{"formula": "monoclinic HfO2", "sg": "P21/c", "case": "Sc-Zr pair (Sc(Hf)–Zr(Hf)), charge 0, spin 1/2, about C1 symmetry, nucleus: O with 3 Hf at 2.04 to 2.18 Å, 2.71 Å from the atom with the most spin", "xc": "PBEsol on HSE06 geometries", "remark": "the sign means little, as η is near 1", "quadrupole coupling eQVzz/h of ¹⁷O [MHz]": -1.32}